DFT results

According to r²SCAN, wurtzite MgTe (ε_biax = -1% in the (0001) plane) has a ΔE vs. the undeformed cell of 1.535 meV atom⁻¹ and a ⟨σ∥⟩ (tension positive) of -0.668 GPa.

According to PET-OMat-S (machine-learned potential), Al4PAs3 in P-43m (-2% uniaxial strain along [001]) has a volume of 22.7 A^3/atom.

According to GGA-PBE, ordered Ga0.5Al0.5As in #21 (ε_biax = +3% in the (010) plane) has a calculated VBM–CBM gap of 0.52 eV.

According to GGA-PBEsol, NaV2O5 in #63 has a ΔEf of -2.38 eV atom⁻¹.

According to DFT-LDA, Sr2PbRuO6 in #123 has a magnetization M of 0.21 Bohr magnetons per atom.

According to GGA-PBEsol, W3GeV5 in #42 (remark: doubtful: it includes the strain energy of another functional's geometry) has a ΔEf of -0.04 eV atom⁻¹.

According to GFN1-xTB (tight binding), Mo2S3Se in P3m1 (+3% uniaxial strain along [1-100], other dimensions held) (remark: doubtful: it relaxed to a cell whose proportions differ from the given one's by over 8%) has a lowest Γ-point phonon frequency excluding acoustic modes (imaginary reported as negative) of 17.69 cm-1.

At the WC level, Zr3Ti2O10 in I4/mmm (remark: doubtful: it includes the strain energy of another functional's geometry) shows a ΔEf of -3.31 eV atom⁻¹.

According to GGA-PBEsol, PbSiGe2 in #25 has a volume of 26.0 A^3/atom.

According to GFN1-xTB (tight binding), Ag3AuCl4 in #215 has a C44 of 7.47 GPa, a Poisson's ratio νH in the Hill approximation of 0.440, a polycrystalline P-wave velocity of 3.188 km s⁻¹, a transverse elastic wave velocity in the polycrystal of 1.046 km s⁻¹ and a θD^el of 117.0 K.

At the r²SCAN level, ordered Sn0.625Ge0.125Si0.25 in #8 shows an electronic DOS in a window of about ±0.2 eV centered on the Fermi energy of 0.013 states/eV per atom.

At the HSE06@PBE level, a two-dimensional structure of GeSb2Te4 (remark: doubtful) shows an E_vac − E_CBM of 4.46 eV.